First-principles data

LaRhAs in I4_1md, tetragonal / r2SCAN / resistivity at 300 K (a) 73 μΩ cm / resistivity at 300 K (c) 110 μΩ cm